Calculated properties

Ca3MoO6 [R-3]; DFT-r2SCAN; volume 14 Å³/atom
monoclinic Au2O11Ta4 [Cc]; DFT-r2SCAN; density 10.23 g/cm³; energy above competing phases 148 meV/atom; cohesive energy 6.52 eV/atom
BaSrZnWO6 [F-43m]; DFT-HSE06; electronic permittivity 4.21; lowest optical vibration at Γ -74 cm⁻¹; highest vibration at Γ, with the longitudinal shift 862 cm⁻¹
monoclinic GaLaZn [C2/m]; DFT-r2SCAN; resistivity at 300 K of a square wire 8 nm wide in r2SCAN, with any correction for spin-orbit coupling 97.5 μΩ cm; Drude lifetime of the electrons at 300 K 14.6 fs; phonon-limited resistivity at 77 K by Ziman's formula in r2SCAN, with any correction for spin-orbit coupling 12.29 μΩ cm; plasma energy in r2SCAN 2.30 eV; rise of the phonon-limited resistivity with temperature at 300 K in r2SCAN, with any correction for spin-orbit coupling 0.348 % per K; ratio of the highest to the lowest resistivity by direction in r2SCAN, with any correction for spin-orbit coupling 1.52
monoclinic CdCu2S3SeSn [Cm]; DFT-HSE06; computed band gap 1.0 eV
(10-1) monoclinic GeTe6Ti surface [C2/m]; r2SCAN+rVV10; surface energy 0.2 J/m2
tetragonal AlCaNdO4 [I4mm]; DFT-r2SCAN; shear modulus 103 GPa; Young's modulus 258 GPa
rhombohedral O16Sr2Zr7 [R-3]; DFT-HSE06; computed least direct gap 5.89 eV; density 5.62 g/cm³; energy above competing phases -8 meV/atom
(10-12) hexagonal B4CrTa surface [P6/mmm]; DFT-r2SCAN; work function 4.7 eV
rhombohedral CaHgO2 [R-3m]; TASK; computed excess of the least direct gap over the band gap in TASK 0.72 eV
Y4Bi3Te [I4/mmm]; r2SCAN, from the Fermi surface; mean plasma frequency 3.32 eV
monoclinic HgIn4SeTe2 [P2/m]; r2SCAN+rVV10; net moment 0.0 μB/atom
rhombohedral AsCa2I [R-3m]; Boltzmann equation in r2SCAN; share of the lattice thermal conductivity that is tunnelling between modes at 300 K by the Boltzmann equation in r2SCAN 3.35 %; ratio of the best direction's lattice thermal conductivity to the worst's at 300 K by the Boltzmann equation in r2SCAN 1.97; lattice thermal conductivity in its worst direction at 300 K by the Boltzmann equation in r2SCAN 1.30 W/(m K); mean width of the phonons, as a share of their frequency, at 300 K by the Boltzmann equation in r2SCAN 2.14 %; mean lattice thermal conductivity in r2SCAN at 300 K 2.2 W/(m K)
KBa4Bi3O [I4/mcm]; DFT-r2SCAN; bulk modulus 25 GPa
tetragonal O4SnV [P-42_1m]; r2SCAN+U with the gap of HSE06, with independent particles; film's extinction coefficient k at 365 nm 0.16; film's refractive index n at 365 nm 2.59
hexagonal CoNb3S6 [P6_322]; r2SCAN, by a search for non-collinear orders; net moment with spins free to turn 0.00 μB per formula unit
monoclinic Ge2SSe [P2_1/m]; DFT-r2SCAN; electronic permittivity by r2SCAN 12.07
orthorhombic BaGaLaO4 [P2_12_12_1]; DD-RSH-CAM with spin-orbit coupling; computed band gap 6.9 eV
hausmannite (manganese(II,III) oxide); r2SCANh; computed least direct gap 2.27 eV; density 4.88 g/cm³; energy above competing phases -68 meV/atom; vs expt.: density = 4.84 g/cm³ (hausmannite (alpha))
TaRh6In5 [Cmmm]; DFT (LDA); energy of formation -0.5 eV/atom
(10-12) trigonal AlInS2 surface [P3m1]; r2SCAN+rVV10 (remark: may be polar); surface energy 0.3 J/m2
(102) tetragonal AsCuHTb surface [P4/nmm]; DFT-r2SCAN; surface energy 1.0 J/m2
(110) cubic FeNi7 surface [Fm-3m]; DFT-r2SCAN; work function 4.5 eV
tetragonal AgMgZr [P4/nmm]; DFT-r2SCAN; density 6.08 g/cm³; energy above competing phases 5 meV/atom; cohesive energy 3.56 eV/atom; states at Fermi level 0.32 per eV per atom
chalcopyrite lithium gallium telluride; phonons at Γ and the response to a field (r2SCAN); static permittivity, as AMSET was given it 9.1; polar phonon's effective energy 27 meV
tetragonal H4Li4Rh [I4/m]; DFT-r2SCAN; energy of formation -0.5 eV/atom
(11-22) trigonal Hg5SSe4 surface [P3m1]; r2SCAN+rVV10; surface energy 0.3 J/m2
(10-11) trigonal MoO6Sc2 surface [P321]; DFT-r2SCAN; surface energy 1.0 J/m2
(20-1) monoclinic AgGaSSe surface [Cc]; r2SCAN+rVV10; surface energy 0.5 J/m2
tetragonal AuHfRh2 [P4/mmm]; DFT-r2SCAN (remark: the magnetic order is undecided); net moment 0.1 μB/atom
trigonal Al4C4Zr [P-3m1]; DFT-r2SCAN; spin polarisation of the current, negative for the minority spin 0.00 %; lowest plasma frequency of any direction 0.38 eV; highest plasma frequency of any direction 2.22 eV; resistivity times mean free path 60.1 10⁻¹⁶ Ω m²; resistivity times mean free path, along the best axis 41.7 10⁻¹⁶ Ω m²; resistivity times mean free path, along the worst axis 517.2 10⁻¹⁶ Ω m²
tetragonal BiGe2Sr5 [I4/mcm], wavelength: 633, thickness: 10; PBEsol, for the best-conducting or the mean polarisation (remark: above a zero of ε1 at 0.35 eV that is too damped to count); energy of the lowest plasmon for the best-conducting or the mean polarisation 10.87 eV